Computed values

Calculations on the reaction of ScBr2F with HF to form ScBrF2 and HBr in the gas phase with ωB97X-D3(BJ) yield a first reactant's reacting Sc–Br bond length of 2.43 Å, a Mayer bond order of the reacting Sc-Br bond in the first reactant of 1.06, a q_Hirshfeld(Sc) in the first reactant of 0.73 e, a H–F bond length (reacting bond, second reactant) of 0.93 Å and a H-F Mayer BO (reacting bond, reactant 2) of 0.97.